Calculated properties

compound	case	functional	remark	C_Q(¹⁷O) [MHz]
amorphous InGaZnO4 of low density (5.24 g/cm³)	O atom (bonded to 1 In and 2 Ga; 3.81 Å from the defect) at interstitial H (charge -1; as a hydroxyl; nearest metals Zn at 2.7 Å, In at 2.7 Å, Ga at 3.0 Å, Ga at 3.1 Å and In at 3.2 Å)	HSE06 on r2SCAN geometries	such values missed their lab check; a learned potential made the glass; metals trap two of the electrons, and in HSE06 such forms are almost never as stable as charge +1; includes a lasting rearrangement of the glass	5.95